Computed values

formula & symmetry & case & functional & remark & result \\
\hline
aqueous SiF3-OSiH3 + HCl reaction (Si–O cleavage, SiO2 cluster model) & - & extra explicit H2O: 3, etchant: 1 mol/L, preassociated, mechanism: associative & ωB97M-V/SMD//B3LYP-D4 & this method missed its lab check & gas-phase electronic contribution to ΔG‡ at 25 °C 89.1 kJ mol⁻¹; solvation part of ΔG_act (continuum model, T = 25 °C) -73.7 kJ mol⁻¹; zero-point vibrational energy (ZPVE) contribution to the Gibbs energy of activation at 25 °C 6.3 kJ mol⁻¹; thermal enthalpy correction to ΔG‡ (excluding ZPE) at 25 °C 0.3 kJ mol⁻¹; entropic contribution (−TΔS‡) to the Gibbs free energy of activation at 25 °C 53.0 kJ mol⁻¹ \\
α-aluminium oxide & No. 167 & C-for-Al substitution (C_Al), charge +2, spin 1/2, about C1 symmetry, nucleus: Al with 6 O at 1.83 to 1.97 Å, 1.86 Å from the atom with the most spin & HSE06 & - & aluminum-27 nuclear quadrupole coupling eQV_zz/h -2.00 MHz; asymmetry parameter η 0.61; net spin within the atom's Voronoi cell -0.008 electrons; s-orbital spin population in the atom's PAW sphere -0.003 electrons; N_p↑ − N_p↓ in the atom's PAW sphere -0.005 electrons; d-orbital spin population in the atom's PAW sphere -0.001 electrons \\
InGaZnO4 & P2/m & S migration by the interstitial mechanism, with its cations ordered, path: the lowest for long-range travel along one line, charge 0 & PBEsol & a rival form or path lies close; not checked against measurements & lowest principal component of the activation elastic dipole tensor, transition state minus the orientation average of the ground state (positive if the crystal expands) -9.3 eV; middle eigenvalue of ΔP = P_saddle − ⟨P_ground state⟩, with ⟨ ⟩ the average over orientations (positive for lattice expansion) 1.9 eV; ΔP_max, largest principal elastic dipole of the transition state after subtracting the orientation-averaged ground-state dipole (positive for dilatation of the crystal) 9.3 eV \\
single Cu adatom on a free-standing pristine 1H-MoS2 monolayer & - & - & HSE06+rVV10 on r2SCAN+rVV10 geometries & not checked against measurements & through-sheet diffusion barrier from where the atom lands 4.09 eV \\
initially bare anatase TiO2(101), after replacing 5.2 O per nm² by S & - & reaction O(surface) + H2S(g) → S(surface) + H2O(g), 1.16 nm² surface cell & rev-vdW-DF2//r2SCAN+rVV10 & not checked against measurements & mean differential reaction energy over the range from zero to this coverage 0.23 eV; average reaction energy from 3.4 per nm² to this coverage 0.24 eV \\
diamond cubic silicon & No. 227 & Ge–Co defect pair (Ge_Si–Co_i), charge +1, spin 1, about C2v symmetry, nucleus: Si with 3 Si at 2.35 Å and 1 Ge at 2.39 Å, 4.58 Å from the atom with the most spin, mean of 2 alike & PBEsol on HSE06 geometries & - & net spin within the atom's Voronoi cell 0.014 electrons \\
RhAl & Pm-3m & free-standing 1.05 nm thick (110) film, 5 atomic layers, with 8 Cl atoms/nm² adsorbed in an ordered layer on the top face & RPBE on rescaled r2SCAN geometries & - & Fermi-level DOS normalized per conductor atom 0.325 states/(eV atom) \\
methylated a-SiO2 (SiOCH model) with 2.8 Si-CH3 and 1.4 OH per nm² & - & reaction O-H* + SiMe3(NEt2) → O-SiMe3* + HNEt2 (SiMe3(NEt2) = (diethylamino)trimethylsilane), 1.45 nm² supercell & optB88-vdW//r2SCAN+rVV10 & not checked against measurements; one patch of a glass that a learned potential made; the slab may have a lower form & reaction energy to the adsorbed products, relative to the separated reactants -1.72 eV; E(separated products) − E(separated reactants) -1.09 eV; energy of desorption of the volatile product 0.63 eV \\